* MoC [P-6m2], dissolved Sn, rich limits set by the pure elements or spontaneous vacancies, ignoring other compounds: optB86b-vdW on r²SCAN geometries (remark: the same calculation in r2SCAN missed its lab check; this route is in doubt) Q (V_Mo mechanism, equilibrium, Mo-rich, from the most stable site) 8.78 eV, equilibrium activation energy Q for diffusion via C vacancies in the Mo-rich limit, measured from its lowest-energy site 6.49 eV, equilibrium activation energy Q for diffusion via Mo vacancies in the C-rich limit, measured from its lowest-energy site 8.33 eV, Q (V_C mechanism, equilibrium, C-rich, from the most stable site) 7.84 eV
* MoN [Pnma], dissolved Mg, rich limits set by the pure elements or spontaneous vacancies, ignoring other compounds: RPBE on r²SCAN geometries (remark: the same calculation in r2SCAN missed its lab check; the perfect host can distort, which makes this less sure; this route is in doubt) Q (V_Mo mechanism, equilibrium, Mo-rich, from the most stable site) 3.04 eV, equilibrium activation energy Q for diffusion via Mo vacancies in the N-rich limit, measured from its lowest-energy site 2.60 eV